DFT results

| Formula | Symmetry | System | Theory | Remark | Result |
|---|---|---|---|---|---|
| methylated amorphous SiO2 as a model for SiOCH, with 2.8 Si–CH3 nm⁻² and 1.4 OH nm⁻² | - | reaction OH* + MeSH → SMe* + H2O (MeSH = methanethiol), 1.45 nm² cell | r2SCAN+rVV10 | one patch of a glass that a learned potential made; the slab may have a lower form | length of the new Si-S bond in the product 2.10 Å |
| a-InGaZnO (In:Ga:Zn = 5:1:6) | - | Ga atom (bonded to 4 O; 3.98 Å from the defect) at an O vacancy holding two H (charge +2; as one H on metal and a hydroxyl; the missing O was bonded to 2 In and 1 Ga; nearest metals Ga at 1.7 Å, In at 2.1 Å, Zn at 3.2 Å, In at 3.3 Å and Zn at 3.4 Å) | HSE06 on r2SCAN geometries | such values missed their lab check; a learned potential made the glass | quadrupole coupling C_Q of ⁷¹Ga -13.3 MHz |
| gaseous ZnH(OH) | - | name: hydrido(hydroxo)zinc | ωB97X-D3(BJ) | - | harmonic wavenumber (mode 1 of 6 in ascending order) 473 cm-1; harmonic wavenumber (mode 2 of 6 in ascending order) 489 cm-1; harmonic wavenumber (mode 3 of 6 in ascending order) 668 cm-1; harmonic wavenumber (mode 4 of 6 in ascending order) 715 cm-1; harmonic wavenumber (mode 5 of 6 in ascending order) 2008 cm-1; harmonic wavenumber (mode 6 of 6 in ascending order) 3931 cm-1 |
| gas-phase dissociative ionization e⁻ + tBuSH → tBu⁺ + SH + 2 e⁻ | - | parent molecule: tert-butanethiol | CCSD(T)//ωB97X-D3(BJ) | not checked against measurements | thermochemical threshold energy at 0 K 9.88 eV |
| hexagonal osmium | P6_3/mmc, No. 194 | free-standing wire, 0.44 nm across and running along [2-1-10],, 3 atoms per repeat, 300 K, current along the wire | PBEsol on rescaled r2SCAN geometries | not checked against measurements | ballistic conductance (Fermi level shifted by -0.2 eV) 3.84 G₀; ballistic conductance (Fermi level shifted by -0.1 eV) 2.85 G₀; ballistic conductance (Fermi level shifted by +0.1 eV) 3.01 G₀; ballistic conductance (Fermi level shifted by +0.2 eV) 3.94 G₀ |
| c-boron nitride | - | point defect As_i, charge -1 | r²SCAN | - | distance from As to B (the 2 nearest B) 1.84 Å; stretching force constant between As and B (the 2 nearest B) 24.4 eV/Å²; distance from As to B (the 3rd to 4th nearest B) 1.86 Å; stretching force constant between As and B (the 3rd to 4th nearest B) 22.4 eV/Å² |
| gaseous RhClBr | - | name: bromochlororhodium | r2SCAN-D4//ωB97X-D3(BJ) | not checked against measurements; a ground state's spin is unsure | adiabatic ionization energy 9.61 eV |
| gas-phase DEA pathway from TaCl3(NH2) to the fragment anion NH2⁻ and its neutral counterpart TaCl3 | - | - | PBE0-D3(BJ)//ωB97X-D3(BJ) | not checked against measurements; a ground state's spin is unsure | thermochemical threshold energy at 0 K 3.54 eV |
| S at the Rh(111)/β-Si3N4(0001) coincidence interface | - | one solute atom per 1.56 nm², matched at 25:3 surface cells, rotated by 30°, Si3N4 strained by 2% and 2% | RPBE | the same calculation in r2SCAN missed its lab check; an idealized interface, with no sites tried inside the Si3N4 | Rice-Wang change in the work of separation per solute atom (negative if embrittling) (solute on the Rh fracture surface) -1.45 eV |
| bare β-Si3N4 (0001) surface | - | surface Si atom (bonded to 3 N, and to S of the adsorbate; 0.3 Å below the adsorbate-free surface's top heavy atom) beside intact adsorbed H2S, coverage 0.67 per nm² | PBEsol ΔSCF on r2SCAN+rVV10 geometries | its lab check passed, but had no case like this; the surface is metastable, as it has a lower form; at best metastable, as a reacted form is lower | core-level Si 2p3/2 binding energy (from the vacuum level of the adsorbate-free surface, calibrated to one measured line) 106.93 eV; core-level Si 2p3/2 binding-energy shift (relative to the substrate's own line) 0.21 eV |
| CH3N(CH2)CH3 on Al/Co-terminated CoAl(110) | - | - | RPBE//rev-vdW-DF2 | the same calculation in rev-vdW-DF2 missed its lab check | formation energy (against CH4(g), NH3(g) and H2(g)) 3.59 eV |
| gas-phase fragmentation Ni(PH3)⁺ → PH3⁺ + Ni | - | - | ωB97M-V//ωB97X-D3(BJ) | not checked against measurements; unsure, as CCSD(T) disagrees; the double hybrid and the other functionals disagree | dissociation energy at 0 K 4.68 eV |
| (111)-oriented CoSi2 with a bare surface ending in the atomic planes Si, Co, Si | - | C atom (bonded to 3 H and N; one of 6 alike) of intact adsorbed SiH(NMe2)3, coverage 0.91 per nm² | PBEsol ΔSCF on r2SCAN+rVV10 geometries | not checked against measurements; at best metastable, as a reacted form is lower; the hole is probably overscreened in this small cell | core-level C 1s binding-energy shift (relative to C bonded to 3 H and N in gaseous SiH(NMe2)3, after adding the adsorbate-free surface's work function) 0.17 eV |
| HfZrO4 | P-1 | In on Hf's site, an ordered alloy | r2SCAN with HSE06 band edges + a polaron self-interaction correction | a charge may not be stable; the host's gap may be too narrow; the carriers probably lie mostly on the host's atoms; this method missed its lab check | transition level above valence band (+1/0) 0.66 eV; transition level below conduction band (+1/0) 4.72 eV; transition level above valence band (0/-1) 0.77 eV; transition level below conduction band (0/-1) 4.60 eV |
| ZrCp(NMe2)3 adsorbed on Si0.5Ge0.5(100)-(2×1), with one H on each dimer atom | - | coverage 0.82 per nm², intact | ωB97M-V//r2SCAN+rVV10 | not checked against measurements; one random arrangement of the alloy | adsorption energy (negative if bound) -0.83 eV |
| nitrogen substituting for oxygen in amorphous gallium zinc oxide with Ga:Zn = 5:1 | - | at an O site originally bonded to Ga at 1.86 Å, Ga at 1.89 Å, Ga at 1.98 Å | r²SCAN | a learned potential made the glass; not checked against measurements, and a related check on crystals missed; the RPA puts such levels lower in energy; one site in one model; may include the glass's own relaxation | transition level below conduction band (+1/-1) 1.54 eV |